Computed values

At the r²SCAN level, CsZn₄(BO₃)₃ in P2/c, #13 shows a calculated bandgap of 3.5 eV.

At the r²SCAN, against HSE06's band edges level, the Zn<sub>Sb</sub> defect in La<sub>3</sub>Sb<sub>5</sub>O<sub>12</sub> in I-43m, #217 shows a donor depth below E<sub>c</sub> of 3.35 eV, an acceptor level above the VBM of 0.96 eV and an energy separation between the deepest defect level and the nearest band edge of 0.96 eV.

According to HSE06, mercuric molybdate in I4<sub>1</sub>/a, #88 has a calculated smallest valence-to-conduction band separation at the same k-point of 3.26 eV, a bandgap calculated with spin–orbit coupling (SOC) of 3.10 eV, a density ρ of 7.62 g/cm3 and a decomposition energy (negative if stable) of 53 meV per atom.

At the RPBE level, NbCuTe<sub>2</sub>(10-1) in P2<sub>1</sub>/m, #11 shows an energy of hydrogen adsorption with the revised Perdew–Burke–Ernzerhof (RPBE) functional of 0.43 eV, an OH adsorption energy (RPBE) of 0.115 eV and a H adsorption energy minus OH adsorption energy (RPBE) of 0.31 eV.